Simulation summary

Within transition-state theory on HSE06-D3(BJ)//r²SCAN+rVV10, MoCl5 adsorbed on a full inhibitor layer of (dimethylamino)trimethylsilane (bound by SiMe3(NMe2) + H* → SiC3H9* + C2H7N; 2.8 per nm²) on amorphous SiO2 with 4.1 OH/nm² (in-plane cell area 1.45 nm²) (remark: not checked against measurements; one patch of a glass that a learned potential made; the slab has a lower form; with estimated vibrations) is found to have a decadic logarithm of the molecular desorption rate constant in s⁻¹ at 250 °C of 10.9, a decadic logarithm of the molecular desorption rate constant in s⁻¹ at 400 °C of 12.2 and a decadic logarithm of the molecular desorption rate constant in s⁻¹ at 550 °C of 12.9. Within transition-state theory on ωB97M-V//r²SCAN+rVV10, an inhibitor layer of diethyl sulfide (bound by Et2S → Et2S*) on amorphous HfO2 with 6.7 OH/nm² (grafting density 0.8 molecules/nm², 1.19 nm² simulation cell) (remark: r2SCAN+rVV10 missed its lab check on layers' densities and losses; one patch of a glass that a learned potential made; this layer may not form) is found to have a decadic logarithm of the molecular desorption rate constant in s⁻¹ at 150 °C of 2.9, a decadic logarithm of the molecular desorption rate constant in s⁻¹ at 250 °C of 5.6, a decadic logarithm of the molecular desorption rate constant in s⁻¹ at 350 °C of 7.4 and a decadic logarithm of the molecular desorption rate constant in s⁻¹ at 450 °C of 8.7.